Calculated properties

According to GGA-PBEsol, Cd$_2$Sn$_2$AsSb$_3$ (C2, no. 5) (-0.75% biaxial strain in the (100) plane) has a total energy per atom referenced to zero strain of 0.686 meV atom⁻¹ and an average in-plane stress (σ$_{xx}$ + σ$_{yy}$)/2 (tensile > 0) of -0.396 GPa.